anti-aligned HfS2 bilayer in the AbC AcB registry, out-of-plane pressure of 2 GPa, stacking labeled bottom to top, anions in uppercase by r2SCAN+rVV10 (remark: not checked against measurements) → interlayer spacing between the facing atomic planes 2.862 Å, electrostatic potential step (vacuum above minus below) 35.5 mV, interlayer shear mode of rigid layers 18.4 cm-1, interlayer breathing mode of rigid layers 43.3 cm-1, mean electrostatic potential at the upper layer's atoms minus the lower's 25.0 mV, electron transfer from the lower layer to the upper -0.85 ×10¹² cm⁻²
pristine (100) surface of TiN, reaction MoF6 → MoF6* (between the inhibitors) at a full inhibitor layer of butanethiol (bound by BuSH → C4H9S* + ½ H2; 5.6 per nm²), less one molecule per cell,, A = 1.78 nm² per cell by rev-vdW-DF2//r2SCAN+rVV10 (remark: not checked against measurements; the adsorbed precursor is ionized, so this holds only at about one per cell; the inhibitors move aside, over an unknown barrier; the reference layer relaxed to a lower form; the top may be a constrained point on the way into the layer) → activation barrier (from the adsorbed state) 0.18 eV
the second transition state in the aqueous cleavage of the Ge-O bond of Ge(OH)3-OGe(OH)3 (a cluster model of GeO2) by HF with H3O⁺, 3 further explicit waters, etchant at 1 mol/L, its parts already together, associative path; at this point: H transfer by ωB97M-V/SMD//B3LYP-D4 → Ge-O Wiberg bond order (bond to the leaving group) 0.48, intrinsic atomic orbital charge on the central Ge 1.78 e, intrinsic atomic orbital charge on the leaving O -0.86 e
Ar–Se pair (neutral atoms, isolated), Φ = V/VC, with VC the bare-nucleus Coulomb repulsion, lowest electronic state found by scalar-relativistic r2SCAN (remark: not checked against measurements) → screening function (0.5 Å apart) 0.0672, screening function (0.6 Å apart) 0.0446, screening function (0.7 Å apart) 0.0316, screening function (0.8 Å apart) 0.0235, screening function (0.9 Å apart) 0.0176, screening function (1 Å apart) 0.0130